Computed values

crystal  space group  system  theory  relaxed interlayer distance between layers 1 and 2 from the top [Å]  relaxed interlayer distance between layers 2 and 3 from the top [Å]  relaxed interlayer distance between layers 3 and 4 from the top [Å]
MoP  P-6m2  free-standing 1.12 nm thick (10-10) film, 8 atomic layers, unlike faces with the top one P-terminated  r2SCAN  1.039  1.817  0.914